{"compound": "amorphous InGaZnO4", "system": "O atom (bonded to 4 In; 2.68 Å from the defect) at interstitial H (charge -1; as H on metal; nearest metals Zn at 1.7 Å, In at 1.8 Å, Zn at 2.8 Å, In at 2.8 Å and Ga at 2.9 Å)", "method": "LAK on r²SCAN geometries", "remark": "such values missed their lab check; a learned potential made the glass; usually not the lowest form at this charge", "NQCC C_Q for ¹⁷O [MHz]": 2.87}